We ran HSE on a (001) film of TlCO2H (about 9 Å thick, with S for the outermost O) and found that its calculated Eg is 3.20 eV.

When VHg2Ga in P4/mmm is calculated with HSE, the calculated Eg is 0.00 eV.

When YSc2GaO in Cmcm is calculated with HSE, the calculated Eg is 0.00 eV.

When Ni6Cu2SnPb11 in Pm is calculated with HSE, the calculated Eg is 0.00 eV.